{"formula": "CuNiCr2O8", "sg": "C2/m", "xc": "r2SCAN+U", "energy of formation [eV/atom]": -1.46}
{"formula": "SrPdF5", "sg": "C2/c", "xc": "HSE", "calculated least direct gap [eV]": 3.07}
{"formula": "orthorhombic HfTaMo", "sg": "Amm2, #38", "xc": "r²SCAN", "energy of formation [eV/atom]": -0.09}
{"formula": "orthorhombic BaGe₆N₈", "sg": "Imm2, #44", "xc": "r2SCAN+SOC", "valence spin splitting [meV]": 0.00, "conduction spin splitting [meV]": 0.00}
{"formula": "monoclinic SrHfS₃", "sg": "C2/m, #12", "xc": "HSE", "calculated band gap [eV]": 1.93}
{"formula": "tetragonal CaAg₂F₈", "sg": "P4/mcc, #124", "xc": "r²SCAN", "shear modulus [GPa]": 18.8, "Young's modulus [GPa]": 45.7, "Poisson ratio": 0.22, "density [g/cm³]": 4.10, "hydrostatic bulk modulus [GPa]": 25.5, "universal anisotropy index": 0.25}
{"formula": "tetragonal Nb₅Si₂Sb", "sg": "I4/mcm, #140", "xc": "r²SCAN", "mean Bader basin volume (Nb) [Å³]": 15.9, "mean Bader basin volume (Si) [Å³]": 16.7, "mean Bader basin volume (Sb) [Å³]": 23.9}
{"formula": "tetragonal Y₃Pt₁₂Sn", "sg": "P4/mmm, #123", "case": "119Sn Mössbauer resonance", "xc": "r²SCAN", "isomer shift against CaSnO3 or SnO2 (Sn) [mm/s]": 1.44, "quadrupole splitting (Sn) [mm/s]": 0.10, "field gradient Vzz (Sn) [×10²¹ V/m²]": -1.25, "field gradient's asymmetry (Sn)": 0.00}
{"formula": "triclinic KNp₃O₉", "sg": "P1, #1", "xc": "r2SCAN+U", "mean Bader charge (K) [e]": 0.91, "mean Bader charge (Np) [e]": 2.86, "mean Bader charge (O) [e]": -1.05}
{"formula": "tetragonal Ba₂ZnF₆", "sg": "I4/mmm, #139", "xc": "r²SCAN", "mean electron mass [m_e]": 0.61}
{"formula": "NiFeTa4O12", "sg": "Cmmm", "xc": "r2SCAN+U shifted to the HSE06 gap", "refractive index at 589 nm (along a)": 2.28, "refractive index at 589 nm (along b)": 2.32, "refractive index at 589 nm (along c)": 2.39}
{"formula": "orthorhombic BaAtCl", "sg": "Pnma, #62", "xc": "r2SCAN+rVV10", "field gradient Vzz (Cl) [×10²¹ V/m²]": 0.87, "field gradient's asymmetry (Cl)": 0.25, "quadrupole coupling size (Cl) [MHz]": 1.71, "highest NQR line (Cl) [MHz]": 0.865}
{"formula": "trigonal AlSiSe₃", "sg": "P-31m, #162", "xc": "GW (G0W0 from r2SCAN)", "calculated band gap [eV]": 2.93}
{"formula": "monoclinic Rh₂Ga₅", "sg": "C2/c, #15", "xc": "r²SCAN", "volume [Å³/atom]": 15.9}
{"formula": "TaFeIrPt", "sg": "Pmmm", "xc": "r²SCAN", "electrons per atom (filled shells, Ta 5d)": 3.9, "band centre from the Fermi level (filled shells, Ta 5d) [eV]": -3.87, "electrons per atom (filled shells, Fe 3d)": 6.7, "band centre from the Fermi level (filled shells, Fe 3d) [eV]": -2.91, "electrons per atom (filled shells, Ir 5d)": 8.0, "band centre from the Fermi level (filled shells, Ir 5d) [eV]": -3.72}
{"formula": "trigonal Hf₂Rh₃In", "sg": "P-3m1, #164", "xc": "r²SCAN", "energy of formation [eV/atom]": -0.86}